We ran r²SCAN+rVV10 on the etch step (*O)3Si(OCH3) + HF(g) + HF(g) → (*O)3SiF + CH3OH(g) + HF(g) (HF replacing OCH3, with a second HF as the proton's relay) on α-cristobalite SiO2(101) with a surface OCH3 density of 4.9 nm⁻² (cell area 1.63 nm²) and found that its Δμ per cell along the outward normal (final minus initial surface, any gaseous product removed) is -0.14 e Å.